r²SCAN+rVV10 predicts that tetragonal HfTe [P4/nmm] has a plasma frequency of 2.61 eV, a rms Fermi velocity of 3.53 ×10⁵ m/s, a resistivity times mean free path of 27.2 ×10⁻¹⁶ Ω m², a lowest plasma frequency of 2.15 eV, a highest plasma frequency of 2.81 eV and a resistivity times mean free path along best axis of 23.1 ×10⁻¹⁶ Ω m². DFT-r2SCAN predicts that tetragonal MoFeCo6 [P4/mmm] has a plasma frequency of 3.88 eV, a rms Fermi velocity of 2.62 ×10⁵ m/s, a resistivity times mean free path of 10.2 ×10⁻¹⁶ Ω m², a lowest plasma frequency of 3.80 eV, a highest plasma frequency of 4.03 eV and a resistivity times mean free path along best axis of 9.33 ×10⁻¹⁶ Ω m².